DFT results

When Xe (P6_3/mmc) is calculated with r2SCAN+D4+SOC, the volume per atom is 62 Å³/atom.